Simulation summary

Calculations on the (10-10) surface of ScPt2Zn in P63/mmc (11.1 Å film) with HSE06 yield a WF of 4.09 eV.

With HSEsol, we obtain for the (11-20) surface of LaAu2ZnGa2 in P-3m1 (4.4 Å film) a WF of 4.26 eV.

Calculations on the tetragonal NbYSi(100) surface in P4/nmm (7.9-Å-thick slab) with SOGGA yield a WF of 3.57 eV.

With r2SCAN+SOC, we obtain for the tetragonal Nb2HfSi2(100) surface in P4/mbm (10.2-Å-thick slab) a WF of 4.11 eV.

Calculations on the B19 IrW(110) surface in Pmma (10.5-Å-thick slab) with vdW-DF-C09 yield a WF of 4.21 eV.

With PBEsol, we obtain for the (11-20) surface of RuRh2Pd in R-3m (8.0 Å film) a WF of 4.66 eV.

Calculations on the orthorhombic SnGa2ZnSr(100) surface in Imm2 (8.9-Å-thick slab) with PBEsol yield a WF of 3.91 eV.

Calculations on a slab cut parallel to the (111) plane of In8ZnAg3 (about 11 Å thick, with tin in place of the outermost indium) with PBEsol yield a WF of 4.28 eV.

With r2SCAN, we obtain for the monoclinic Pt2Mg3Ba2(110) surface in C2/m (8.0-Å-thick slab) a WF of 2.35 eV.

Calculations on the tetragonal Ag5Au4(110) surface in I4/mmm (12.2-Å-thick slab) with mBEEF yield a WF of 4.79 eV.

Calculations on the cubic Al2Ti6C(111) surface in Fm-3m (9.4-Å-thick slab) with LDA yield a WF of 4.43 eV.

Calculations on the trigonal Ni2PtCoSi5(11-20) surface in P3m1 (5.6-Å-thick slab) with HSE06 yield a WF of 4.69 eV.

Calculations on the monoclinic Pd2Pt4V(110) surface in C2/m (3.5-Å-thick slab) with HSE06 yield a WF of 4.83 eV.

With PBEsol, we obtain for the cubic IrRuZrSc(110) surface in F-43m (6.8-Å-thick slab) a WF of 4.33 eV.

Calculations on the orthorhombic Pt2YLa(010) surface in Amm2 (7.6-Å-thick slab) with HISS yield a WF of 3.15 eV.

With LDA, we obtain for the (110) surface of Co2Ni2GeSi3 in Fmm2 (8.8 Å film) a WF of 4.98 eV.